Relaxed structures from a DFT study of interstitial O near the interface of monoclinic HfO2(001) on amorphous SiO2

They can include metastable forms and reference structures, such as a clean host or a free molecule. Learned potentials proposed many of the starting structures, and made any amorphous part.

A periodic cell (Hf50O179Si39, charge -1, net moment 1 μB), relaxed in r2SCAN:
268
Lattice="11.4649 0 0 0.1224 11.5557 0 0 0 26.6217" pbc="T T T"
O 0.619 4.066 0.043
O 10.54 1.845 0.1
O 2.877 8.661 0.088
O 7.953 8.868 0.141
O 3.464 11.316 0.106
O 1.204 6.758 0.225
O 6.092 4.178 0.279
O 2.778 2.285 0.486
O 9.763 5.345 0.504
O 0.599 9.357 0.529
O 7.456 0.292 0.654
Hf 5.677 11.433 0.73
O 5.417 7.029 0.821
Hf 3.497 6.782 0.962
Hf 9.994 9.06 1.014
Hf 7.788 4.606 1.053
Hf 0.808 2.27 1.227
Hf 9.124 0.862 1.399
Hf 4.737 3.225 1.381
Hf 0.097 5.611 1.542
Hf 2.416 10.118 1.551
O 8.316 2.787 1.741
Hf 6.829 7.993 1.667
O 1.206 0.34 1.791
O 3.584 4.897 1.754
O 5.875 9.74 1.91
O 10.68 7.416 2.06
O 5.487 1.486 2.384
O 7.774 6.18 2.41
O 10.135 10.75 2.417
O 0.906 3.815 2.543
O 3.301 8.397 2.576
O 10.825 1.787 2.746
O 8.62 8.707 2.742
O 6.273 4.07 2.797
O 1.709 6.315 2.816
O 3.886 11.001 2.773
O 3.523 2.866 3.239
O 8.156 0.629 3.288
O 10.35 5.161 3.252
O 1.251 9.762 3.284
O 5.934 7.611 3.523
Hf 7.143 2.369 3.647
Hf 0.22 0.033 3.65
Hf 2.619 4.649 3.686
Hf 9.512 7.005 3.709
Hf 4.853 9.37 3.743
Hf 3.989 1.083 4.027
Hf 10.865 3.393 4.142
Hf 6.329 5.701 4.141
Hf 1.778 7.955 4.122
Hf 8.675 10.356 4.085
O 1.948 0.804 4.42
O 8.862 3.084 4.493
O 4.327 5.425 4.466
O 6.667 10.081 4.453
O 11.239 7.571 4.595
O 5.881 1.356 5.034
O 1.313 3.656 5.105
O 8.225 5.951 5.107
O 10.555 10.574 5.054
O 3.656 8.264 5.161
O 11.155 1.492 5.341
O 6.605 3.811 5.375
O 2.068 6.096 5.421
O 8.956 8.412 5.384
O 4.382 10.742 5.351
O 3.605 2.06 5.918
O 1.372 8.993 5.932
O 8.29 11.325 5.934
O 10.504 4.405 5.971
O 5.966 6.597 6.059
Hf 1.599 1.755 6.278
Hf 8.488 4.079 6.332
Hf 10.857 8.638 6.344
Hf 6.29 10.986 6.288
Hf 3.941 6.373 6.365
Hf 9.917 0.437 6.703
Hf 5.332 2.767 6.704
Hf 3.116 9.67 6.736
Hf 0.784 5.081 6.781
Hf 7.706 7.362 6.772
O 2.145 11.463 7.047
O 8.975 2.256 7.127
O 4.366 4.544 7.133
O 6.716 9.139 7.092
O 11.326 6.873 7.246
O 6.222 1.068 7.658
O 1.662 3.37 7.717
O 10.889 10.298 7.652
O 8.585 5.672 7.769
O 4.013 7.973 7.767
O 4.79 10.54 7.933
O 0.108 1.308 7.955
O 7.022 3.647 7.99
O 2.454 5.935 8.044
O 9.358 8.21 8.037
O 8.834 0.099 8.523
O 4.292 2.445 8.548
O 2.018 9.314 8.515
O 11.162 4.72 8.633
O 6.675 7.049 8.688
Hf 7.917 1.888 8.893
Hf 5.673 8.82 8.931
Hf 1.096 11.126 8.875
Hf 3.327 4.219 8.966
Hf 10.238 6.528 9.065
Hf 4.712 0.61 9.279
Hf 9.39 9.848 9.348
Hf 0.171 2.905 9.37
Hf 7.109 5.219 9.425
Hf 2.5 7.566 9.445
O 2.715 0.261 9.674
O 7.402 9.546 9.72
O 9.644 2.448 9.868
O 5.102 4.903 9.855
O 0.536 7.115 9.921
O 6.599 0.843 10.249
O 11.268 10.132 10.208
O 2.035 3.176 10.31
O 8.968 5.389 10.409
O 4.433 7.738 10.394
O 7.336 3.298 10.534
O 5.142 10.233 10.509
O 0.468 0.997 10.553
O 2.834 5.602 10.634
O 9.696 7.921 10.732
O 4.327 1.611 11.084
O 2.114 8.849 11.113
O 8.974 10.961 11.138
O 11.261 3.869 11.265
Hf 2.323 1.207 11.533
O 6.718 6.118 11.521
Hf 9.22 3.627 11.586
Hf 4.715 5.923 11.621
Hf 7.067 10.456 11.595
Hf 0.12 8.256 11.708
Hf 6.141 2.194 11.79
Hf 10.758 11.536 11.832
Hf 3.859 9.465 11.896
Hf 1.567 4.585 12.027
Hf 8.421 7.023 12.364
O 7.537 8.755 12.368
O 3.031 11.142 12.364
O 5.015 3.845 12.487
O 1.468 6.877 12.563
O 11.002 9.836 12.717
O 9.645 1.65 12.804
O 7.211 0.664 12.877
O 2.547 2.883 12.859
O 4.009 7.721 13.011
O 7.614 3.069 13.054
O 9.37 4.927 13.092
O 5.466 10.494 13.077
O 0.695 0.647 13.16
O 10.491 7.069 13.177
O 3.297 5.393 13.263
Si 4.009 3.093 13.548
O 4.777 1.581 13.628
Si 8.252 1.698 13.648
Si 2.719 6.881 13.584
O 0.497 4.782 13.661
Si 10.603 5.579 13.936
Si 5.03 0.022 14.238
O 8.059 6.898 14.344
O 1.591 9.795 14.265
Si 0.83 11.265 14.468
O 3.921 3.545 15.054
O 2.288 7.372 15.069
O 3.932 10.981 15.075
O 10.789 11.012 15.072
O 8.197 1.653 15.274
O 6.142 0.2 15.385
O 10.415 5.378 15.535
Si 1.587 8.762 15.531
O 8.934 9.099 15.498
O 1.535 0.38 15.715
Si 8.21 7.647 15.745
O 11.498 8.607 15.929
Si 10.324 9.743 15.983
Si 6.89 1.337 16.237
Si 2.906 11.072 16.304
O 5.987 2.682 16.45
O 6.754 7.826 16.403
Si 4.605 3.544 16.504
O 2.422 9.556 16.686
O 4.806 5.102 16.859
O 9.035 6.906 16.962
Si 10.25 5.848 17.07
O 3.496 2.908 17.483
O 10.173 10.257 17.491
O 3.437 0.261 17.567
O 0.149 6.554 17.584
O 7.214 0.718 17.694
O 4.575 7.657 17.685
Si 6.092 8.249 17.801
O 6.306 9.839 17.901
Si 4.199 6.103 17.988
O 2.613 5.943 18.122
O 9.993 4.668 18.195
Si 3.06 1.633 18.356
O 1.48 1.615 18.652
Si 7.016 11.036 18.724
Si 1.197 6.313 18.785
Si 10.032 10.502 19.067
O 6.692 7.594 19.171
O 10.728 0.281 19.436
O 4.929 5.647 19.351
O 8.443 10.63 19.394
O 3.939 1.702 19.691
Si 10.689 4.318 19.654
O 0.646 5.098 19.696
O 1.33 7.64 19.676
Si 0.36 1.397 19.81
O 10.981 2.757 19.898
O 10.71 9.28 19.89
O 5.93 11.381 19.863
Si 6.176 6.36 20.096
O 7.387 5.323 20.288
O 1.751 10.081 20.435
Si 0.687 8.85 20.507
Si 4.765 0.74 20.686
O 9.79 4.765 20.918
O 1.156 0.968 21.175
Si 8.303 4.817 21.533
O 5.6 6.801 21.547
O 3.751 11.463 21.513
O 5.71 1.652 21.59
Si 2.146 11.188 21.566
O 7.788 3.329 22.009
O 5.342 4.201 22.06
O 0.501 8.447 22.065
Si 6.263 2.917 22.398
Si 5.166 5.708 22.673
O 8.157 5.844 22.762
O 1.679 10.576 23.007
O 3.632 5.83 23.116
Si 0.705 9.308 23.42
O 6.114 2.431 23.945
O 6.051 5.838 23.997
O 10.759 9.825 23.972
Si 7.513 6.582 24.166
O 9.186 7.203 24.152
O 10.089 0.702 24.349
O 1.741 4.694 24.325
O 11.338 2.925 24.401
O 6.897 8.101 24.447
O 8.254 10.355 24.497
O 3.565 1.393 24.59
Si 3.257 5.167 24.553
O 1.312 8.397 24.606
O 10.733 5.408 24.769
Si 9.768 10.759 24.817
Si 4.834 2.406 24.916
O 4.147 3.853 24.909
Si 0.388 4.318 25.057
Si 11.123 1.568 25.201
Si 7.225 9.402 25.333
O 1.142 0.972 25.639
O 8.011 5.836 25.641
Si 9.662 6.275 25.631
O 3.466 6.185 25.735
O 5.937 10.256 25.766
Si 2.765 1.065 25.966
O 10.218 7.717 26.151
Si 1.366 8.245 26.209
O 5.223 1.823 26.396
O 9.952 10.786 26.433

A periodic cell (Hf50O179Si39), relaxed in r2SCAN:
268
Lattice="11.4649 0 0 0.1224 11.5557 0 0 0 26.6217" pbc="T T T"
O 10.485 1.839 0.11
O 0.558 4.089 0.061
O 2.839 8.659 0.103
O 7.862 8.836 0.056
O 3.442 11.326 0.097
O 1.145 6.753 0.209
O 6.138 4.198 0.304
O 2.764 2.297 0.533
O 0.548 9.342 0.504
O 9.685 5.285 0.563
O 7.375 0.255 0.793
O 5.415 6.939 0.848
Hf 5.567 11.511 0.936
Hf 3.493 6.797 0.969
Hf 9.944 9.036 0.954
Hf 0.768 2.256 1.227
Hf 7.758 4.519 1.225
Hf 9.096 0.806 1.419
Hf 4.72 3.263 1.402
Hf 2.382 10.12 1.545
Hf 0.13 5.606 1.597
Hf 6.807 7.988 1.633
O 3.553 4.903 1.745
O 1.176 0.33 1.777
O 8.296 2.72 1.815
O 5.795 9.685 1.842
O 10.622 7.386 2.003
O 5.479 1.511 2.421
O 10.121 10.711 2.404
O 7.763 6.185 2.453
O 0.909 3.797 2.558
O 3.284 8.402 2.575
O 10.808 1.776 2.748
O 8.586 8.703 2.693
O 3.926 11.041 2.709
O 6.29 4.063 2.822
O 1.694 6.316 2.814
O 8.182 0.619 3.35
O 3.554 2.892 3.268
O 10.348 5.157 3.263
O 1.262 9.774 3.287
O 5.927 7.622 3.523
Hf 0.2 0.031 3.657
Hf 7.152 2.344 3.711
Hf 2.61 4.646 3.712
Hf 9.486 7.005 3.7
Hf 4.839 9.355 3.741
Hf 3.966 1.09 4.063
Hf 1.77 7.961 4.137
Hf 8.668 10.325 4.093
Hf 10.864 3.381 4.164
Hf 6.322 5.722 4.172
O 1.937 0.809 4.407
O 6.645 10.1 4.416
O 8.861 3.094 4.506
O 4.32 5.434 4.461
O 11.225 7.592 4.558
O 5.869 1.342 5.055
O 1.314 3.653 5.115
O 8.225 5.953 5.122
O 10.551 10.569 5.051
O 3.653 8.263 5.16
O 11.147 1.488 5.341
O 4.358 10.742 5.329
O 6.602 3.801 5.388
O 2.058 6.096 5.415
O 8.941 8.413 5.358
O 3.593 2.049 5.934
O 1.363 8.982 5.932
O 8.28 11.283 5.95
O 10.503 4.39 5.984
O 5.958 6.59 6.067
Hf 1.584 1.751 6.297
Hf 10.846 8.635 6.34
Hf 6.277 10.98 6.289
Hf 8.483 4.078 6.357
Hf 3.928 6.37 6.378
Hf 9.903 0.427 6.713
Hf 5.327 2.763 6.729
Hf 3.11 9.667 6.744
Hf 0.778 5.078 6.798
Hf 7.703 7.36 6.786
O 2.131 11.455 7.036
O 8.957 2.243 7.12
O 4.356 4.539 7.131
O 6.695 9.126 7.072
O 11.313 6.869 7.231
O 10.884 10.286 7.648
O 6.216 1.054 7.663
O 1.655 3.36 7.722
O 8.581 5.665 7.779
O 4.006 7.965 7.766
O 4.779 10.534 7.922
O 0.1 1.302 7.952
O 7.016 3.64 7.999
O 2.447 5.929 8.042
O 9.348 8.208 8.02
O 8.842 0.099 8.531
O 2.016 9.312 8.513
O 4.294 2.445 8.556
O 11.163 4.722 8.637
O 6.675 7.048 8.689
Hf 7.913 1.882 8.906
Hf 5.667 8.815 8.934
Hf 1.09 11.122 8.879
Hf 3.323 4.216 8.978
Hf 10.232 6.527 9.069
Hf 4.709 0.603 9.287
Hf 0.166 2.902 9.379
Hf 7.103 5.217 9.444
Hf 9.39 9.839 9.354
Hf 2.499 7.564 9.454
O 2.709 0.264 9.663
O 7.396 9.555 9.701
O 9.639 2.453 9.862
O 5.096 4.9 9.856
O 0.534 7.113 9.915
O 11.271 10.129 10.208
O 6.599 0.841 10.253
O 2.034 3.176 10.31
O 8.969 5.394 10.419
O 4.437 7.736 10.391
O 0.462 0.996 10.55
O 7.335 3.296 10.542
O 5.137 10.233 10.502
O 2.832 5.604 10.638
O 9.694 7.931 10.712
O 4.325 1.607 11.082
O 2.118 8.842 11.111
O 8.976 10.953 11.137
O 11.259 3.861 11.267
Hf 2.319 1.203 11.534
O 6.713 6.105 11.516
Hf 9.219 3.62 11.598
Hf 4.709 5.917 11.634
Hf 7.066 10.456 11.591
Hf 0.122 8.254 11.707
Hf 6.138 2.189 11.8
Hf 10.759 11.531 11.838
Hf 3.866 9.459 11.899
Hf 1.567 4.582 12.034
O 7.525 8.744 12.343
Hf 8.417 7.016 12.357
O 3.032 11.135 12.351
O 5.01 3.84 12.494
O 1.467 6.88 12.572
O 11.001 9.829 12.716
O 9.644 1.648 12.8
O 7.215 0.657 12.879
O 2.544 2.876 12.855
O 4.015 7.704 13.004
O 7.612 3.062 13.06
O 9.364 4.921 13.098
O 5.471 10.49 13.073
O 0.704 0.648 13.152
O 10.485 7.063 13.15
O 3.291 5.386 13.272
O 4.78 1.572 13.621
Si 4.003 3.079 13.552
Si 2.72 6.878 13.591
Si 8.254 1.692 13.654
O 0.491 4.777 13.657
Si 10.602 5.582 13.928
Si 5.04 0.016 14.239
O 8.057 6.901 14.331
O 1.604 9.805 14.262
Si 0.847 11.277 14.469
O 3.894 3.508 15.061
O 2.303 7.384 15.074
O 3.942 10.964 15.069
O 10.806 11.023 15.068
O 8.205 1.647 15.278
O 6.146 0.205 15.389
O 10.429 5.41 15.527
Si 1.598 8.774 15.531
O 8.948 9.103 15.466
O 1.559 0.398 15.707
Si 8.212 7.66 15.728
O 11.506 8.61 15.913
Si 10.333 9.747 15.967
Si 6.894 1.344 16.241
Si 2.923 11.083 16.302
O 5.999 2.697 16.435
O 6.755 7.86 16.378
Si 4.611 3.551 16.495
O 2.421 9.574 16.691
O 4.798 5.123 16.799
O 9.025 6.916 16.952
Si 10.251 5.871 17.061
O 3.476 0.28 17.55
O 3.532 2.933 17.517
O 10.167 10.248 17.476
O 0.136 6.588 17.597
O 7.207 0.734 17.704
O 4.578 7.673 17.663
Si 6.093 8.27 17.778
Si 4.199 6.115 17.939
O 6.305 9.857 17.903
O 2.613 5.965 18.089
O 10.004 4.668 18.162
Si 3.095 1.639 18.36
O 1.513 1.603 18.645
Si 7.025 11.045 18.731
Si 1.204 6.322 18.774
O 6.695 7.599 19.144
Si 10.043 10.497 19.052
O 4.944 5.63 19.289
O 10.755 0.267 19.415
O 8.457 10.636 19.389
Si 10.713 4.302 19.606
O 3.964 1.694 19.703
O 0.666 5.084 19.664
O 1.347 7.628 19.697
Si 0.382 1.386 19.788
O 10.997 2.743 19.856
O 10.726 9.274 19.873
O 5.952 11.376 19.89
Si 6.165 6.364 20.048
O 7.379 5.343 20.3
O 1.77 10.075 20.449
Si 0.698 8.851 20.504
Si 4.786 0.738 20.706
O 9.804 4.737 20.868
O 1.166 0.969 21.166
Si 8.341 4.848 21.504
O 5.538 6.797 21.488
O 3.762 11.474 21.538
O 5.74 1.657 21.605
Si 2.155 11.195 21.571
O 7.769 3.419 22.077
O 5.29 4.191 22.054
O 0.486 8.459 22.066
Si 6.251 2.937 22.413
Si 5.091 5.709 22.601
O 8.358 5.956 22.691
O 1.662 10.595 23.015
O 3.589 5.832 23.123
Si 0.693 9.324 23.416
O 6.034 5.898 23.901
O 6.102 2.469 23.968
Si 7.518 6.493 23.974
O 10.735 9.811 23.982
O 7.559 8.073 24.125
O 10.103 0.708 24.334
O 11.238 2.987 24.428
O 1.741 4.651 24.357
O 8.221 10.431 24.442
O 3.553 1.446 24.616
Si 3.242 5.178 24.574
O 1.3 8.4 24.597
O 10.759 5.516 24.778
Si 9.736 10.777 24.788
Si 4.834 2.436 24.952
O 4.173 3.902 24.964
Si 0.363 4.353 25.07
Si 11.081 1.607 25.209
O 5.573 9.281 25.194
Si 7.245 9.321 25.168
O 8.176 5.877 25.34
O 1.122 1.064 25.663
O 3.431 6.232 25.727
O 6.076 10.602 25.737
Si 9.707 6.182 25.8
Si 2.753 1.102 25.986
O 10.095 7.71 26.024
Si 1.342 8.237 26.195
O 5.202 1.866 26.445
O 9.881 10.783 26.417

A periodic cell (Hf50O179Si39), relaxed in r2SCAN:
268
Lattice="11.4649 0 0 0.1224 11.5557 0 0 0 26.6217" pbc="T T T"
O 0.471 4.077 0.048
O 10.424 1.799 0.071
O 2.857 8.635 0.128
O 7.85 8.818 0.104
O 3.365 11.333 0.095
O 1.138 6.726 0.186
O 6.102 4.165 0.297
O 0.547 9.32 0.414
O 2.731 2.31 0.522
O 9.611 5.299 0.533
O 7.33 0.196 0.656
O 5.428 7 0.799
Hf 5.536 11.383 0.818
Hf 9.948 9.026 0.906
Hf 3.518 6.777 0.974
Hf 0.715 2.235 1.206
Hf 7.711 4.5 1.229
Hf 9.012 0.784 1.355
Hf 4.682 3.197 1.385
Hf 2.351 10.1 1.542
Hf 0.101 5.595 1.574
Hf 6.805 7.974 1.713
O 1.141 0.317 1.761
O 8.249 2.684 1.781
O 3.572 4.893 1.756
O 10.595 7.37 1.971
O 5.886 9.718 1.99
O 10.084 10.71 2.31
O 5.437 1.465 2.391
O 0.884 3.777 2.534
O 7.727 6.16 2.473
O 3.269 8.373 2.59
O 10.769 1.763 2.725
O 8.596 8.675 2.718
O 3.877 10.986 2.705
O 6.266 4.029 2.82
O 1.66 6.288 2.805
O 3.515 2.86 3.244
O 10.313 5.132 3.234
O 1.201 9.738 3.248
O 8.109 0.568 3.278
O 5.867 7.572 3.536
Hf 0.169 0.019 3.627
Hf 7.112 2.305 3.691
Hf 2.589 4.624 3.696
Hf 9.476 6.983 3.701
Hf 4.817 9.343 3.762
Hf 3.945 1.06 4.032
Hf 10.836 3.361 4.144
Hf 1.752 7.939 4.129
Hf 8.631 10.308 4.08
Hf 6.297 5.68 4.187
O 1.907 0.774 4.391
O 8.83 3.055 4.489
O 4.295 5.391 4.478
O 6.637 10.021 4.488
O 11.209 7.563 4.552
O 5.841 1.315 5.039
O 10.512 10.556 5.008
O 1.288 3.634 5.096
O 8.205 5.931 5.12
O 3.626 8.24 5.176
O 11.124 1.47 5.323
O 4.341 10.728 5.332
O 6.579 3.777 5.386
O 2.036 6.08 5.41
O 8.931 8.388 5.372
O 3.57 2.037 5.906
O 1.339 8.986 5.909
O 8.258 11.303 5.923
O 10.48 4.378 5.961
O 5.939 6.574 6.075
Hf 1.565 1.734 6.278
Hf 8.463 4.059 6.346
Hf 10.83 8.617 6.335
Hf 6.26 10.959 6.301
Hf 3.905 6.354 6.381
Hf 9.883 0.417 6.696
Hf 5.297 2.744 6.719
Hf 3.086 9.65 6.747
Hf 0.755 5.06 6.785
Hf 7.687 7.344 6.79
O 2.121 11.445 7.034
O 8.95 2.235 7.12
O 4.342 4.524 7.135
O 6.701 9.121 7.105
O 11.3 6.857 7.228
O 10.864 10.278 7.624
O 6.197 1.048 7.66
O 1.638 3.348 7.708
O 8.566 5.65 7.772
O 3.99 7.952 7.775
O 0.082 1.291 7.94
O 4.763 10.518 7.926
O 7.002 3.627 7.992
O 2.43 5.916 8.039
O 9.339 8.192 8.035
O 8.814 0.081 8.516
O 4.266 2.428 8.545
O 1.987 9.295 8.505
O 11.145 4.709 8.624
O 6.662 7.034 8.694
Hf 7.901 1.874 8.9
Hf 5.656 8.803 8.945
Hf 1.074 11.116 8.87
Hf 3.311 4.207 8.977
Hf 10.221 6.515 9.073
Hf 4.694 0.592 9.286
Hf 0.153 2.893 9.37
Hf 7.095 5.203 9.437
Hf 9.37 9.833 9.352
Hf 2.487 7.552 9.457
O 2.695 0.246 9.664
O 7.385 9.529 9.729
O 9.628 2.443 9.859
O 5.088 4.894 9.855
O 0.522 7.098 9.92
O 6.586 0.832 10.248
O 11.251 10.124 10.192
O 2.018 3.169 10.304
O 8.96 5.376 10.404
O 4.425 7.729 10.395
O 0.451 0.989 10.54
O 7.324 3.289 10.531
O 5.128 10.227 10.511
O 2.822 5.597 10.637
O 9.683 7.908 10.739
O 4.312 1.608 11.073
O 2.106 8.835 11.11
O 8.965 10.947 11.136
O 11.25 3.866 11.26
Hf 2.306 1.203 11.528
O 6.714 6.111 11.536
Hf 9.211 3.626 11.589
Hf 4.709 5.914 11.632
Hf 7.056 10.45 11.604
Hf 0.113 8.235 11.716
Hf 6.129 2.184 11.79
Hf 10.752 11.524 11.828
Hf 3.85 9.46 11.903
Hf 1.553 4.583 12.038
Hf 8.418 7.026 12.395
O 7.527 8.754 12.384
O 3.027 11.14 12.353
O 5.007 3.844 12.477
O 1.468 6.869 12.577
O 11.008 9.823 12.706
O 9.644 1.651 12.779
O 2.54 2.88 12.85
O 7.213 0.658 12.873
O 7.608 3.064 13.041
O 4.012 7.707 13.007
O 0.701 0.653 13.139
O 9.352 4.925 13.104
O 5.459 10.497 13.086
O 10.495 7.054 13.179
O 3.292 5.385 13.275
Si 4.002 3.091 13.539
O 4.784 1.585 13.607
Si 8.257 1.696 13.633
Si 2.722 6.877 13.597
O 0.48 4.768 13.667
Si 10.589 5.567 13.955
Si 5.04 0.037 14.244
O 1.612 9.819 14.262
O 8.125 6.952 14.387
Si 0.846 11.288 14.461
O 3.91 3.518 15.049
O 10.799 11.028 15.041
O 2.309 7.397 15.076
O 3.939 11.023 15.091
O 8.227 1.667 15.254
O 6.157 0.234 15.384
Si 1.612 8.793 15.535
O 10.41 5.359 15.558
O 8.955 9.151 15.628
O 1.536 0.414 15.711
Si 8.265 7.672 15.807
O 11.523 8.632 15.929
Si 10.376 9.794 16.019
Si 6.921 1.373 16.221
Si 2.91 11.121 16.317
O 6.026 2.725 16.422
O 6.797 7.804 16.448
Si 4.639 3.582 16.475
O 2.437 9.598 16.691
O 4.827 5.159 16.759
O 9.093 6.914 17.011
Si 10.3 5.846 17.097
O 3.558 2.974 17.499
O 0.224 6.546 17.548
O 10.364 10.375 17.511
O 3.434 0.319 17.578
O 7.278 0.769 17.674
O 4.599 7.707 17.673
Si 6.114 8.31 17.805
Si 4.251 6.135 17.924
O 6.387 9.893 17.854
O 2.675 5.94 18.123
O 10.065 4.704 18.273
Si 3.144 1.702 18.384
Si 7.121 11.07 18.691
O 1.582 1.734 18.763
Si 1.268 6.378 18.762
Si 10.163 10.614 19.083
O 5.038 5.641 19.246
O 6.668 7.713 19.224
O 8.558 10.677 19.346
O 10.806 0.417 19.497
O 1.452 7.768 19.546
O 4.111 1.759 19.66
Si 10.762 4.418 19.749
O 0.686 5.257 19.773
Si 0.464 1.496 19.916
O 10.864 9.413 19.923
O 6.053 11.386 19.853
O 11.115 2.878 20.067
Si 6.167 6.435 20.078
O 7.422 5.479 20.366
O 1.941 10.173 20.407
Si 0.864 8.95 20.451
Si 4.952 0.816 20.659
O 9.828 4.889 20.994
O 1.275 0.999 21.259
O 3.813 0.031 21.527
O 5.977 1.729 21.494
O 5.449 6.803 21.496
Si 8.357 5.057 21.615
Si 2.345 11.249 21.57
O 5.21 4.162 21.965
O 0.742 8.469 22
O 7.768 3.653 22.232
Si 6.277 3.014 22.399
Si 5.012 5.66 22.559
O 8.289 6.248 22.744
O 1.998 10.536 23.001
O 3.525 5.804 23.113
Si 1.012 9.278 23.373
O 5.986 5.749 23.849
O 8.703 10.102 23.776
O 6.031 2.474 23.916
Si 7.332 6.59 24.03
O 11.13 9.864 23.984
O 10.157 0.696 24.251
O 6.943 8.124 24.33
O 11.199 2.998 24.399
O 1.675 4.703 24.383
O 7.564 10.648 24.537
O 3.498 1.429 24.589
Si 3.196 5.173 24.579
O 1.503 8.285 24.552
Si 9.956 10.709 24.634
O 10.653 5.493 24.745
Si 4.781 2.419 24.917
O 4.101 3.877 24.956
Si 0.29 4.366 25.06
Si 11.055 1.618 25.177
O 8.081 6.004 25.351
Si 6.981 9.353 25.394
O 1.087 1.097 25.667
O 3.445 6.22 25.729
Si 9.637 6.203 25.775
O 5.645 10.026 25.949
Si 2.717 1.112 25.977
O 10.083 7.718 25.961
Si 1.387 8.197 26.161
O 9.813 10.688 26.247
O 5.163 1.814 26.395
